Simulation summary

| Crystal | Symmetry | Case | Method | Remark | Result |
|---|---|---|---|---|---|
| Sn<sub>5</sub>Ge<sub>3</sub>Si<sub>4</sub> | Pm | neutral silicon antisite on the tin site (site 5 of 5), 24-atom cell | hybrid DFT (HSE06) | - | density of electronic states g(E) within roughly 0.4 eV on either side of the Fermi level 0.036 states/eV per atom |
| Ca-Au-Al compound CaAuAl | P4/nmm | substitutional lead on the aluminum site, 1 in 8 | DFT (PBEsol) | - | density of electronic states g(E) within roughly 0.4 eV on either side of the Fermi level 0.448 states/eV per atom |
| La-Sc compound La<sub>2</sub>Sc | R32 | substitutional calcium on the lanthanum site (next to 6 La and 6 Sc), 1 in 16 | hybrid DFT (HSE06) | - | density of electronic states g(E) within roughly 0.4 eV on either side of the Fermi level 1.273 states/eV per atom |
| niobium indium gallium boride Nb<sub>4</sub>InGaB<sub>2</sub> | P-6m2 | substitutional zinc on the gallium site, 1 in 4 | DFT (PBEsol) | - | density of electronic states g(E) within roughly 0.4 eV on either side of the Fermi level 0.343 states/eV per atom |
| calcium tin antimonide CaSn<sub>2</sub>Sb | P4/mmm | neutral interstitial oxygen, 32-atom cell | r2SCAN+SOC | - | density of electronic states g(E) within roughly 0.4 eV on either side of the Fermi level 0.442 states/eV per atom |
| TaPt | Pmma | - | rVV10 | - | density of electronic states g(E) within roughly 0.4 eV on either side of the Fermi level 0.757 states/eV per atom |
| rutile vanadium dioxide | - | substitutional silicon on the oxygen site, 12.5% Si | DFT (PBEsol) | doubtful: the cells may differ in a second way, such as a distortion that only some of them made, so their differences needn't come from the stated change | density of electronic states g(E) within roughly 0.4 eV on either side of the Fermi level 0.569 states/eV per atom; spin polarisation of the electronic states near the Fermi level 58.19 %; net spin magnetization integrated over the cell 7.95 μ_B; maximum site-projected spin moment 1.716 μ_B |
| Ni-Cu-Sn compound Ni<sub>2</sub>CuSn | P4/mmm | neutral copper antisite on the tin site, 32-atom cell | WC | - | density of electronic states g(E) within roughly 0.4 eV on either side of the Fermi level 0.503 states/eV per atom |